amorphous In-Ga-Zn oxide (In:Ga:Zn = 5:1:6), H atom (of a hydroxyl; nearest O at 1.007 and 1.60 Å; its O has Zn at 1.98 Å (which has 4 O), Zn at 2.00 Å (4 O), In at 2.20 Å (5 O)) at interstitial H (charge +1; as a hydroxyl; nearest metals Zn at 2.4 Å, Zn at 2.4 Å, In at 2.6 Å, Ga at 2.7 Å and In at 2.9 Å) / r²SCAN (remark: such values missed their lab check, which had only other elements; a learned potential made the glass) / C_Q(²H): 0.175 MHz / asymmetry η_Q of the quadrupole coupling tensor: 0.05
non-crystalline Ga-Zn oxide of metal composition Ga:Zn = 2:1, H atom (of a hydroxyl; nearest O at 0.986 and 1.74 Å; its O has Ga at 2.00 Å (which has 3 O), Zn at 2.07 Å (5 O), Zn at 2.23 Å (4 O)) at interstitial H (charge -1; as a hydroxyl; nearest metals Zn at 2.4 Å, Ga at 2.4 Å, Ga at 2.4 Å, Zn at 2.5 Å and Ga at 2.6 Å) / r²SCAN (remark: such values missed their lab check, which had only other elements; a learned potential made the glass; metals trap two of the electrons; includes a lasting rearrangement of the glass) / C_Q(²H): 0.225 MHz / asymmetry η_Q of the quadrupole coupling tensor: 0.09